* Mo_6 cluster on the clean IrO2(110) surface, most stable 3D or vertical isomer: r²SCAN+rVV10 (remark: the thin slab distorts) shortest Mo-Mo distance in the cluster 2.34 Å, shortest adsorbate–O(surface) distance 1.96 Å, qB(cluster) 4.25 e, sum of the Hirshfeld spin moments of the cluster atoms 2.1 μ_B, cluster/support interaction energy with the isolated cluster kept at its adsorbed geometry (positive for attraction) 19.91 eV